pyrite-type iron ditelluride(001), film 12.4 angstroms in thickness; HISS (remark: doubtful: this k-mesh is coarse for a metal); ionization potential 6.0 eV
NiPdPtFe(100) in No. 119, film 3.8 angstroms in thickness; PBEsol; WF 5.0 eV